Simulation summary

compound; space group; case; functional; remark; average volume per atom [Å³/atom]
Cu₉In₂Ge; P4/mmm, #123; -; r2SCAN+SOC; -; 13.3
NbNi₂Si₃; R3m, #160; -; r²SCAN; -; 14.0
Fe3Pd2Ni; Imma; +0.8% biaxial strain in the (001) plane; PBEsol; -; 12.5
Pb3Sn2SSe4; R3m; -1.5% biaxial strain in the (0001) plane; r²SCAN; -; 27.6
Mg₂Fe₃Al; R3̄m, #166; -; PET-OMat-S (machine-learned potential); -; 14.7
aluminium sulfide (Al₂S₃); Pna2₁, #33; -; r²SCAN; -; 18.3
V₂WRu₃Si₃; Amm2, #38; -; PET-OMat-S (machine-learned potential); -; 13.9
NbWCu₂Al₄; C222, #21; C222 atomic arrangement; r²SCAN; -; 14.6
Os₃Pd₄; C2/m, #12; -; HSE06; -; 14.3
B₄As₃P; P4̄3m, #215; -; r2SCAN+D4; -; 13.0
Mo₄IrRhCu₂; P4/mmm, #123; -; mBEEF; -; 13.9
Pb₂Mg₃S₄Se; R3m, #160; -; r²SCAN; -; 27.6
TiRhCuSn; F4̄3m, #216; -; HSE06; -; 15.3
Sc₃Ag₃VTe₈; R3̄m, #166; -; PET-OMat-S (machine-learned potential); -; 28.0
C₆H₄ClNO; P2₁, #4; -; HSE06+D3(BJ); doubtful: the cell isn't fully relaxed; 12.2
Mg₅SSeTe₃; R3m, #160; -; MACE-MPA-0 (machine-learned potential); -; 30.6